Simulation summary

| crystal | space group | theory | other spins edge below the valence band top [eV] | other spins edge above the conduction band bottom [eV] |
|---|---|---|---|---|
| CuV2S4 | F-43m | r2SCAN | 0.09 | 0.11 |
| Rb2Co[B6O7(OH)6]2·4H2O | P-1 | r²SCAN+U | 0.26 | 1.30 |